Crystal; Symmetry; Theory; Remark; Formation energy referenced to the C2/m phases of PtSiS3 and PtSiO3 [meV/atom]
OPt2S5Si2; Cm, monoclinic; MACE-MPA-0 (machine-learned potential); doubtful: it includes the strain energy of another functional's geometry; -3.610
Pt2Si2S3O3; Cm; rVV10; doubtful: the cell and its end members may not have kept one structure; 2.606